First-principles data

Task: estimate the LAK + Boltzmann transport with a constant mean free path result for Ca2 Ge1 In2 Sr1 (Cmcm) (r2SCAN-relaxed structure, a < b < c) (remark: the same calculation in r2SCAN missed its lab check; so anisotropic that a polycrystal's value can lie far from the mean).
Answer: ordinary Hall effect (OHE) coefficient in a weak a-axis magnetic field at 295 K (negative for electrons) 54.8 ×10⁻¹⁰ m³/C, ordinary Hall coefficient for B ∥ b and ω<sub>cτ</sub> ≪ 1 at 295 K (R<sub>H</sub> < 0 for electrons) -3.31 ×10⁻¹⁰ m³/C, ordinary Hall coefficient R<sub>0</sub> in the low-field limit (T = 295 K, H ∥ c, negative for electrons) -6.86 ×10⁻¹⁰ m³/C and ordinary ⟨R<sub>H</sub>⟩ (295 K, B → 0, orientation average) 14.9 ×10⁻¹⁰ m³/C

Task: estimate the PBEsol + Boltzmann transport with a constant mean free path result for Ge2 Re1 (C2/m) (r2SCAN-optimized geometry with lattice parameters b < c < a) (remark: the same calculation in r2SCAN missed its lab check; a component's sign depends on the scattering that is assumed; so anisotropic that a polycrystal's value can lie far from the mean).
Answer: ordinary ⟨R<sub>H</sub>⟩ (295 K, B → 0, orientation average) 3.58 ×10⁻¹⁰ m³/C

Task: estimate the PBEsol + Boltzmann transport with a constant relaxation time result for PbTaSe2 (P-6m2) (r2SCAN structure) (remark: the same calculation in r2SCAN missed its lab check on Hall coefficients for a constant mean free path; the lattice has imaginary phonons at 295 K in one or more functionals; a component's sign depends on the scattering that is assumed; so anisotropic that a polycrystal's value can lie far from the mean).
Answer: ordinary Hall effect (OHE) coefficient in a weak a-axis magnetic field at 295 K (negative for electrons) 1.63 ×10⁻¹⁰ m³/C, ordinary Hall coefficient R<sub>0</sub> in the low-field limit (T = 295 K, H ∥ c, negative for electrons) -0.743 ×10⁻¹⁰ m³/C and ordinary ⟨R<sub>H</sub>⟩ (295 K, B → 0, orientation average) 0.840 ×10⁻¹⁰ m³/C

Q: What does r²SCAN + Boltzmann transport with electron-phonon scattering give for D022 vanadium trialuminide (I4/mmm) (remark: this method missed its lab check on Hall coefficients for a constant mean free path)?
A: The ordinary Hall effect (OHE) coefficient in a weak a-axis magnetic field at 295 K (negative for electrons) is -123 ×10⁻¹⁰ m³/C, the ordinary Hall coefficient R<sub>0</sub> in the low-field limit (T = 295 K, H ∥ c, negative for electrons) is 10.2 ×10⁻¹⁰ m³/C, the ordinary ⟨R<sub>H</sub>⟩ (295 K, B → 0, orientation average) is -78.5 ×10⁻¹⁰ m³/C and the phonon-limited Hall mobility at 295 K from direction-averaged transport coefficients is 240 cm² V⁻¹ s⁻¹.

Q: What does r²SCAN + spin-orbit coupling + Boltzmann transport with a constant relaxation time give for As2 Hf1 Ni4 (P4<sub>2</sub>/mnm) (r2SCAN-relaxed structure) (remark: the same calculation in r2SCAN missed its lab check on Hall coefficients for a constant mean free path)?
A: The ordinary Hall effect (OHE) coefficient in a weak a-axis magnetic field at 295 K (negative for electrons) is 1.33 ×10⁻¹⁰ m³/C, the ordinary Hall coefficient R<sub>0</sub> in the low-field limit (T = 295 K, H ∥ c, negative for electrons) is 2.59 ×10⁻¹⁰ m³/C and the ordinary ⟨R<sub>H</sub>⟩ (295 K, B → 0, orientation average) is 1.75 ×10⁻¹⁰ m³/C.

Q: What does LAK + Boltzmann transport with a constant relaxation time give for nickel(II) telluride (R-3m) (r2SCAN-relaxed structure) (remark: the same calculation in r2SCAN missed its lab check on Hall coefficients for a constant mean free path; without dispersion, so weakly bound layers or chains may lie too far apart)?
A: The ordinary Hall effect (OHE) coefficient in a weak a-axis magnetic field at 295 K (negative for electrons) is 1.49 ×10⁻¹⁰ m³/C, the ordinary Hall coefficient R<sub>0</sub> in the low-field limit (T = 295 K, H ∥ c, negative for electrons) is 2.85 ×10⁻¹⁰ m³/C and the ordinary ⟨R<sub>H</sub>⟩ (295 K, B → 0, orientation average) is 1.95 ×10⁻¹⁰ m³/C.

Q: What does LAK + Boltzmann transport with a constant mean free path give for B2 Ru3 Y1 (P6/mmm) (r2SCAN-relaxed structure) (remark: the same calculation in r2SCAN missed its lab check)?
A: The ordinary Hall effect (OHE) coefficient in a weak a-axis magnetic field at 295 K (negative for electrons) is 0.079 ×10⁻¹⁰ m³/C, the ordinary Hall coefficient R<sub>0</sub> in the low-field limit (T = 295 K, H ∥ c, negative for electrons) is 0.600 ×10⁻¹⁰ m³/C and the ordinary ⟨R<sub>H</sub>⟩ (295 K, B → 0, orientation average) is 0.253 ×10⁻¹⁰ m³/C.

Task: estimate the r²SCAN + spin-orbit coupling + Boltzmann transport with a constant mean free path result for Hf3Au2Al (Fd-3m) (r2SCAN structure) (remark: the same calculation in r2SCAN missed its lab check).
Answer: ordinary R<sub>H</sub> (295 K, B → 0) -1.25 ×10⁻¹⁰ m³/C